First-principles data

| Compound | Space group | Case | Theory | Remark | Result |
|---|---|---|---|---|---|
| lead monoxide | P4/nmm | Rh_Pb, 1/16 substitution | rVV10 | - | total spin magnetic moment of the cell 1 μ_B; largest local spin magnetic moment μ_spin 0.585 μ_B |
| Al₂Ge₂O₇ | P2₁/m | Sb_Ge (site 1 of 2), 1/8 substitution | r2SCAN+rVV10 | - | total spin magnetic moment of the cell 1 μ_B; largest local spin magnetic moment μ_spin 0.200 μ_B |
| Co₃Al₃Si | R3̄m | Ga_Si, 1/4 substitution | DFT-r2SCAN | doubtful | total spin magnetic moment of the cell 5.113 μ_B |
| AgCuAl₂S₄ | I4̄2m | Ge_Al, 1/8 substitution | DFT-PBEsol | doubtful | total spin magnetic moment of the cell 0.101 μ_B; largest local spin magnetic moment μ_spin 0.017 μ_B |
| V₂Si₂O₇ | Fd3̄m | Cl_O (next to 2 Si), 1/28 substitution | DFT-PBEsol | - | total spin magnetic moment of the cell 17 μ_B; largest local spin magnetic moment μ_spin 1.831 μ_B |
| Na₂Mn₃Cl₈ | R3̄m | Br_Cl (3-fold site), 1/16 substitution | DFT-r2SCAN | - | total spin magnetic moment of the cell 30 μ_B; largest local spin magnetic moment μ_spin 4.540 μ_B |
| geikielite (magnesium metatitanate) | R3̄ | Cd_Ti, Cd doping level: 25% | PBEsol+SOC | - | total spin magnetic moment of the cell 1.998 μ_B; largest local spin magnetic moment μ_spin 0.431 μ_B; largest magnitude of the atomic orbital moment μL 0.016 μ_B |
| KCrS2 | R3m | Ti substituting for Cr, 1 in 7 | DFT-r2SCAN | - | total spin magnetic moment of the cell 19 μ_B; largest local spin magnetic moment μ_spin 2.981 μ_B |